Simulation summary

According to transition-state theory on r²SCAN+rVV10, a single Pt adatom at a square-microfacet (A-type) step on the Au(111) surface (remark: this method missed its lab check on barriers) has a single-path rate of terrace migration by hopping at 25 °C of 8.3e+08 s⁻¹, a single-path rate of terrace migration by hopping at 100 °C of 3.8e+09 s⁻¹, a single-path rate of terrace migration by hopping at 250 °C of 2.2e+10 s⁻¹ and a single-path rate of terrace migration by hopping at 400 °C of 5.7e+10 s⁻¹.